Calculated properties

Nb8Au (space group I4/mmm) | HSE12s | DOS near EF (about ±0.2 eV) 0.754 states/eV per atom
ZrMoSnSe6 (space group P3m1) | MGGAC | DOS near EF (about ±0.2 eV) 0.241 states/eV per atom
Mg2Hf2Ti (space group I4/mmm) | v2-sregTM | DOS near EF (about ±0.2 eV) 0.729 states/eV per atom
CaPtSb2 (space group P4/nmm), lattice fixed to that of CaNiSb2 | BLYP | DOS near EF (about ±0.2 eV) 0.461 states/eV per atom
zirconium monogermanide (space group P6_3/mmc) | TPSS | DOS near EF (about ±0.2 eV) 0.404 states/eV per atom | Fermi-surface average of vF 4.354 10⁵ m/s
Sr2HfPt4Ga3 (space group P-4m2) | mBEEF | DOS near EF (about ±0.2 eV) 0.519 states/eV per atom
Cr5Fe3 (space group Cmmm) | PBEsol+SOC | DOS near EF (about ±0.2 eV) 1.060 states/eV per atom | largest local magnetic moment (spin contribution) 1.912 μB | maximum on-site orbital magnetic moment (absolute value) 0.043 μB
MgLa2CoO6 (space group R-3), +1.6% strain applied along the [0001] axis | SOGGA11 | DOS near EF (about ±0.2 eV) 0.596 states/eV per atom | electron spin polarization in an energy window around EF -99.81 % | largest local magnetic moment (spin contribution) 0.749 μB | strain energy 1.461 meV per atom | uniaxial tensile stress (negative in compression) 3.102 GPa
WRu (space group Pm-3m), lattice fixed to that of TiRu | DFT-HSE06 | DOS near EF (about ±0.2 eV) 0.771 states/eV per atom | electron spin polarization in an energy window around EF 37.20 % | elastic stiffness c11 255.3 GPa | elastic stiffness c12 432.4 GPa | elastic stiffness c44 145.8 GPa | largest local magnetic moment (spin contribution) 0.873 μB
discandium carbide (space group P-3m1) | DFT (LDA) | DOS near EF (about ±0.2 eV) 0.928 states/eV per atom | Fermi-surface average of vF 2.105 10⁵ m/s
Ta2Ir5Co (space group Amm2), (001) biaxial strain, ε = +0.5% | DFT-r2SCAN | DOS near EF (about ±0.2 eV) 0.440 states/eV per atom | strain energy 1.470 meV per atom | average in-plane stress (tensile positive) 3.314 GPa
LaRu2AsP (space group I4mm) | WC | DOS near EF (about ±0.2 eV) 0.511 states/eV per atom
MgMnSi (space group P4/nmm), -1.2% strain applied along the [001] axis | AM05+SOC | DOS near EF (about ±0.2 eV) 0.529 states/eV per atom | largest local magnetic moment (spin contribution) 1.764 μB | maximum on-site orbital magnetic moment (absolute value) 0.026 μB
ZrPt6Cu (space group P4/mmm), under 16 GPa | DFT-HSE06 | DOS near EF (about ±0.2 eV) 0.558 states/eV per atom
Ru4CoAl5 (space group P4/mmm), lattice fixed to that of Cu4CoAl5 | rMS-RPBEl | DOS near EF (about ±0.2 eV) 0.650 states/eV per atom
CrSi2-type tantalum digermanide | DFT (LDA) | DOS near EF (about ±0.2 eV) 0.368 states/eV per atom